Q: What does r2SCAN give for the (010) surface of Ca3Pt4Si2 in C2/m (8.5 Å film)?
A: The surface energy σ is 1.16 J/m².

Q: What does HSE06+D3(BJ) give for a neutral v$_\text{S}$ center in SnPt$_2$SSe$_5$ in P3m1, No. 156 (36-atom cell, from the pure elements) (remark: doubtful: it includes the strain energy of another functional's geometry)?
A: The formation energy E$_f$ is 2.48 eV.

Q: What does HISS give for ordered InTe$_{0.25}$S$_{0.75}$ in Fmm2, No. 42 (remark: doubtful: the cell and its end members may not have kept one structure)?
A: The formation energy referenced to the I4/mcm phases of InTe and InS is 25.14 meV/atom.

Task: estimate the PBEsol result for Sc$_2$SiS in Cmcm, No. 63.
Answer: N(E) within ~0.4 eV of E$_F$ 0.509 states/eV per atom

Q: What does r2SCAN give for an Au$_\text{Cu}$ center in AgCuNiSn in Ama2, No. 40 (1 in 8)?
A: The N(E) within ~0.4 eV of E$_F$ is 0.415 states/eV per atom.

Q: What does HSE12s give for a neutral Zr-on-Y antisite (6-fold site) in Y3Zr2N4 in P-3m1 (36-atom cell)?
A: The N(E) within ~0.4 eV of E$_F$ is 0.322 states/eV per atom.

Task: estimate the r2SCAN+D3(BJ) result for an I$_\text{Se}$ center (site 4 of 5) in ordered Hf$_{0.8}$Zr$_{0.2}$SSe in P3m1, No. 156 (1 in 15).
Answer: theoretical occupied-unoccupied gap 0.000 eV

Task: estimate the r2SCAN result for a neutral v$_\text{Zn}$ center in ZnAl$_2$SeTe$_3$ in P1, No. 1 (35-atom cell).
Answer: mean radial shift ⟨Δr⟩ of the defect's first neighbours (negative if inward) -0.098 angstrom and largest atomic shift in the host crystal 0.483 angstrom

Q: What does r2SCAN give for As substituting for Ni in delta-Al3Ni2 in P-3m1 (1 in 18)?
A: The a is 4.035 angstrom, the unit-cell parameter c is 4.869 angstrom, the average distance from the impurity site to the 11 nearest atoms is 2.662 angstrom and the relative change in mean atomic volume is 1.541 %.

Q: What does r2SCAN give for a (111)-oriented film of Fr$_2$PtI$_6$ (about 13 Å thick (on the ordered crystal's own axes))?
A: The IP is 5.60 eV.

Q: What does HSE06 give for the (11$\bar{2}$0) surface plane of SrRhZnIn in R3m, No. 160 (4.4 Å film) (remark: doubtful: it includes the strain energy of another functional's geometry)?
A: The surface energy σ is 0.73 J/m².

Task: estimate the PBEsol result for RuB2 in Pmmn.
Answer: enthalpy of formation -0.32 eV/atom

Task: estimate the WC result for the (110) surface plane of Nb$_4$VMn$_5$ in P4/mmm, No. 123 (4.2 Å film) (remark: doubtful: it includes the strain energy of another functional's geometry).
Answer: surface energy σ 2.76 J/m²

Task: estimate the r2SCAN result for MgPd$_3$Au$_3$ in P6$_3$/m, No. 176.
Answer: volume 16.3 Å³/atom

Q: What does SevenNet-l3i5 (machine-learned potential) give for Ge3SnPb4 in Cm (remark: doubtful: it relaxed to a cell whose proportions differ from the given one's by over 8%)?
A: The transverse wave speed c$_T$ in a polycrystalline solid is 0.685 km/s and the θ$_D$^el is 71.08 K.

Task: estimate the PBEsol result for WMo$_2$Cr in P4mm, No. 99.
Answer: N(E) within ~0.4 eV of E$_F$ 0.673 states/eV per atom

Task: estimate the EAM (force field) result for AgCuAl$_3$ in P$\bar{3}$m1, No. 164.
Answer: volume 17.5 Å³/atom

Task: estimate the r2SCAN result for the (0001) surface plane of ZrZn$_3$ in P6$_3$/mmc, No. 194 (4.3 Å film).
Answer: surface energy σ 1.45 J/m²

Task: estimate the r2SCAN result for BiSb$_3$O$_2$S$_4$ in Cm, No. 8.
Answer: median ħω of optical transitions 3.956 eV

Task: estimate the r2SCAN result for the (100) surface plane of HfPt$_2$Cu in Pmmn, No. 59 (9.1 Å film).
Answer: average distance from each atom to its closest neighbor 2.658 angstrom, film thickness (nucleus to nucleus) 7.469 angstrom and shortest nearest-neighbor distance 2.613 angstrom

Task: estimate the r2SCAN result for a neutral v$_\text{Sb}$ center (next to 2 Pd) in Ca$_2$Pd$_3$Sb$_4$ in I4/mmm, No. 139 (36-atom cell).
Answer: N(E) within ~0.4 eV of E$_F$ 0.397 states/eV per atom

Q: What does r2SCAN give for a neutral Si$_\text{i}$ center in ordered Ge$_{0.625}$Si$_{0.375}$ in Amm2, No. 38 (48-atom cell)?
A: The theoretical widest band gap in the vicinity of the Fermi level is 0.365 eV and the theoretical occupied-unoccupied gap is 0.365 eV.

Task: estimate the PBEsol result for a Ga$_\text{Si}$ center (6-fold site) in Sc$_3$Si$_5$ in P31m, No. 157 (1 in 15).
Answer: N(E) within ~0.4 eV of E$_F$ 0.339 states/eV per atom

Q: What does HSE06 give for a two-dimensional structure of ZrTi$_2$Te$_6$ in P$\bar{3}$1m, No. 162 (2 layers)?
A: The N(E) within ~0.2 eV of E$_F$ is 0.249 states/eV per atom.